Compound & Symmetry & Case & Theory & Remark & (+/0) level's depth below the conduction band minimum [eV] & experiment \\
\hline
CdGeAsP & I212121 & hydrogen interstitial (H_i) & r2SCAN with HSE06 band edges & - & 0.00 & - \\
ZnInGaO4 & R3m & Hf on In's site & r2SCAN with HSE06 band edges & further charges may be stable & 0.03 & - \\
beta-silicon carbide & - & carbon-site arsenic (As_C) & HSE06 & further charges may be stable & 0.04 & SiC (4H, P63mc): defect level below the conduction band = 67 meV (for As, donor, hexagonal site, Hall effect) \\
ZrNBr & R-3m & S on N's site & r2SCAN+rVV10 with HSE06 band edges & - & 0.10 & - \\